Computed values

When thermal ALD of rhodium films on Rh(111) from RhCl3, with H2O as the second reactant (doses: 10 Pa for 2 s then 100 Pa for 10 s, with 5 s purges) is calculated with a mean-field microkinetic model on r2SCAN+rVV10//rev-vdW-DF2 (worse than guessing on published processes) (remark: this model missed its lab check; the slab's lower magnetic state isn't used; no growth of Rh, with solid Rh2O3 favoured; that may be false, as this functional puts deposition too far uphill; not yet steady), the net Rh growth per cycle (300 °C) is 0.011 atoms/nm².